Simulation summary

PBEsol gives CsIrSe2 (P63/mmc, #194) (remark: doubtful) a one-third of the trace of the high-frequency dielectric tensor of 11.02 and a long-wavelength index of refraction (isotropic average) of 3.320.
HSE06 gives Sc2RuP (Amm2, #38) a mean density of states in a window of roughly ±0.2 eV centred on E_F of 0.455 states/eV per atom and a ⟨v_F⟩ of 3.900 10⁵ m/s.
SevenNet-0 (machine-learned potential) predicts that InYScAl (F-43m) has an enthalpy of formation of -0.5 eV atom⁻¹.
r2SCAN gives TiSi3O8 (P2/m, #10) a Voigt–Reuss–Hill shear modulus of 190.8 GPa, a Young's modulus (Voigt–Reuss–Hill average) of 469.1 GPa, a Poisson's ratio (Voigt–Reuss–Hill average) of 0.229, a v_L (polycrystal) of 11.28 km s⁻¹ and a shear sound speed (polycrystalline) of 6.689 km s⁻¹.